r2SCAN gives an O–vacancy defect pair (O_i–Vac_V) in Al3V (vanadium trialuminide) in I4/mmm (Al3Ti-type structure) (remark: not checked against measurements) a formation energy relative to that of O's most stable site (extreme Al-rich limit, where a native defect costs no energy) of 0.00 eV, a formation energy relative to that of O's most stable site (extreme V-rich limit, where a native defect costs no energy) of 0.65 eV and a formation energy relative to that of O's most stable site (chemical potentials midway between their two extremes) of 0.00 eV.